Calculated properties

| Crystal | Symmetry | System | Theory | Remark | Result |
|---|---|---|---|---|---|
| SiCl₂(ads) → SiCl(ads) + Cl(ads) on Ti₅Si₃(0001) with mixed Si/Ti termination | - | - | optB88-vdW//rev-vdW-DF2 | the same calculation in rev-vdW-DF2 missed its lab check; the program warned about an electronic state; the barrier may be too low, as DFT didn't follow the whole path; the saddle is mainly another motion than the bond's breaking | activation barrier relative to the adsorbed reactant 0.59 eV; energy of the activated complex relative to the reactant in the gas phase -2.94 eV |
| free-standing (100) slab of antipolar orthorhombic (Pbca) Hf₀.₅Zr₀.₅O₂ with 6 cation layers | - | indices in the a, b, c = 10.0, 5.2, 5.1 Å setting, Hf/Zr alternating plane by plane, after adsorption of 3 H₂O per side per 27 Å² cell | one-shot HSE06 on r²SCAN+rVV10 orbitals and geometries | this method missed its lab check; some molecules are loosely bound and turn easily; sensitive to the arrangement of H; the k-mesh can miss a band edge | bulk-referenced ionization potential on the side with the higher vacuum level 8.63 eV; IE from the bulk valence band edge (lower-E_vac face) 7.25 eV |
| amorphous InGaZnO_x (In/Ga/Zn molar ratio 1/1/4) | - | O atom (bonded to 1 In, 1 Ga and 1 Zn; 3.94 Å from the defect) at an O vacancy (charge 0; the missing O was bonded to 1 In, 1 Ga and 1 Zn; nearest metals Ga at 1.4 Å, Zn at 1.5 Å, In at 2.8 Å, Ga at 3.3 Å and Zn at 3.5 Å) | HSE06 on r²SCAN geometries | such values missed their lab check; a learned potential made the glass | oxygen-17 quadrupolar coupling C_Q 5.34 MHz |
| zinc blende GaN with Be on 8.33% of the cation sites and O on 8.33% of the anion sites | - | stress-free, one quasi-random Ga44Be4N44O4 cell | PBEsol | the same calculation in HSE06 missed its lab check | theoretical band-gap energy (counting any defect levels) 1.82 eV |
| α-cristobalite SiO2(101) with 4.9 Si-CH3 per nm² | - | Xe atom (in FXe; bonded to F, and to C of the surface) of reacted XeF2 (split into CH3FXe (with CH3 from the slab, with no bond to the surface) and F (on Si)), coverage 0.61 per nm² | r²SCAN ΔSCF on r²SCAN+rVV10 geometries | its lab check passed, but had no case like this; other products may be lower | EB(Xe 3d5/2) (adsorbate-free surface E_vac = 0, calibrated to one experimental line) 676.76 eV |
| GaAl₇N₈ | #8 | point defect Siᵢ, alloy with ordered site occupancies | r2SCAN | - | nearest-neighbour Si–N distance, charge state +4 1.72 Å; nearest-neighbour Si–N distance, charge state +2 1.78 Å; nearest-neighbour Si–N distance, charge state 0 1.78 Å; nearest-neighbour Si–N distance, charge state -1 1.70 Å; nearest-neighbour Si–N distance, charge state -2 1.78 Å |
| amorphous InGaZnO_x (In/Ga/Zn molar ratio 1/3/6) | - | O atom (bonded to 1 In and 2 Zn; 2.85 Å from the defect) at interstitial H (charge -1; as H on metal; nearest metals Zn at 1.7 Å, In at 1.8 Å, In at 2.7 Å, Zn at 3.3 Å and In at 3.4 Å) | r2SCAN | such values missed their lab check; a learned potential made the glass; usually not the lowest form at this charge | oxygen-17 quadrupolar coupling C_Q 5.43 MHz; quadrupolar asymmetry 0.31 |
| InGaZnO₄ in a low-density amorphous state at 5.24 g/cm³ | - | O atom (bonded to 1 In, 1 Ga and 1 Zn; 3.58 Å from the defect) at interstitial H (charge -1; as a hydroxyl; nearest metals Ga at 2.4 Å, Zn at 2.8 Å, In at 2.9 Å, Ga at 3.0 Å and Ga at 3.2 Å) | LAK on r²SCAN geometries | such values missed their lab check; a learned potential made the glass; it may ionize in a larger cell; metals trap two of the electrons, and in HSE06 such forms are almost never as stable as charge +1; includes a lasting rearrangement of the glass | oxygen-17 quadrupolar coupling C_Q 4.54 MHz |